Calculated properties

potassium vanadium oxide (KVO3) [Pbcm] by DFT-PBE -> enthalpy of formation -2.37 eV per atom; vs lab value: formation enthalpy = -1170 kJ/mol (orthorhombic)
beryllium aluminum titanium oxide (BeAl2TiO6) [P-1] by DFT-r2SCAN -> enthalpy of formation -3.22 eV per atom
Eu-Pd compound EuPd [Cmcm] by DFT-r2SCAN -> bulk elastic modulus 55 GPa
silver copper titanium sulfide (AgCu3TiS4) [P-43m] by DFT-PBE -> average volume per atom 19.1 Å³ per atom
Zr2Mn3Co3Ir2 [R-3m] by DFT-r2SCAN -> average volume per atom 14.6 Å³ per atom
NaPt4Ga2 [P42/mnm] by DFT-r2SCAN -> enthalpy of formation -0.58 eV per atom
cesium silver chloride (CsAgCl2) [P4/nmm] by DFT-r2SCAN -> enthalpy of formation -1.47 eV per atom
TlCaBr3 [Pnma] by DFT-HSE06 -> calculated direct gap E_g^dir 4.37 eV
yttrium magnesium sulfide (Y2Mg7S10) [P-1] by DFT-HSE06 -> calculated bandgap 3.43 eV
K2SrTa2O7 [I4/mmm] by DFT-r2SCAN -> mass density 6.16 g/cm^3, energy above the convex hull of competing phases -63 meV per atom, cohesive energy E_c 6.28 eV per atom
rubidium lithium phosphide (RbLi2P) [Pmmn] by LAK -> calculated bandgap 1.48 eV
NaCeSe2 [R-3m] by DFT-r2SCAN -> mass density 4.77 g/cm^3, energy above the convex hull of competing phases -83 meV per atom, cohesive energy E_c 4.50 eV per atom
Ti-Mo compound TiMo [Cmmm] by DFT-r2SCAN -> average volume per atom 15.9 Å³ per atom
strontium rhodium hydride (SrRhH7) [R3m] by DFT (LDA) -> enthalpy of formation -0.42 eV per atom
K2CuF4 [Cmce] by r2SCAN+rVV10 (remark: the magnetic order is undecided) -> magnetic moment per atom 0.14 μB/atom
YThB4 [P6/mmm] by DFT-r2SCAN -> magnetic moment per atom 0.00 μB/atom
magnesium tantalum boride (Mg2TaB4) [P6/mmm] by DFT-r2SCAN -> magnetic moment per atom 0.00 μB/atom
Fe2Ca3O5Br2 [Imm2] by r2SCAN+U -> enthalpy of formation -2.40 eV per atom
HfAcLuBaO6 [R3] by DFT-r2SCAN -> enthalpy of formation -3.69 eV per atom
cadmium indium gallium telluride (CdInGaTe4) [I-4] by DFT-r2SCAN -> magnetic moment per atom 0.00 μB/atom
Sr4NaN2I3 [R3m] by DFT-r2SCAN -> enthalpy of formation -1.32 eV per atom
copper cadmium chloride (Cu2CdCl4) [I-4] by r2SCAN+rVV10 -> magnetic moment per atom 0.00 μB/atom
cobalt scandium telluride (CoScTe) [F-43m] by DFT-PBE -> magnetic moment per atom 0.00 μB/atom
potassium nickel indium fluoride (KNiInF6) [Pna21] by r2SCAN+U -> mass density 4.14 g/cm^3, energy above the convex hull of competing phases 13 meV per atom
Rh2FeGa [Fm-3m] by DFT-r2SCAN -> average volume per atom 13.4 Å³ per atom
La-Cu-Ga compound LaCuGa [Pnma] by DFT-r2SCAN -> enthalpy of formation -0.50 eV per atom
RhTe2 [Pa-3] by r2SCAN+rVV10 -> mass density 8.78 g/cm^3, energy above the convex hull of competing phases 24 meV per atom, cohesive energy E_c 4.07 eV per atom, electronic DOS g(E_F) 0.65 per eV per atom; vs lab value: density = 8.89 g/cm³ (pyrite, polycrystal, X-ray density from lattice parameter)
ordered Na0.5Li0.5BO2 [P21/c] by r2SCAN+rVV10 -> shear modulus 35 GPa, modulus of elasticity 89 GPa
LuOCl [R-3m] by DFT-r2SCAN -> average volume per atom 19.0 Å³ per atom
neptunium cobalt carbide (NpCoC2) [Amm2] by DFT-r2SCAN -> average volume per atom 12.4 Å³ per atom
Lu-Sc-Pd-Bi compound Lu2Sc3Pd5Bi5 [I-4m2] by r2SCAN+rVV10 -> magnetic moment per atom 0.00 μB/atom
europium platinum silicide (EuPtSi2) [Cmcm] by DFT-r2SCAN -> calculated bandgap 0.00 eV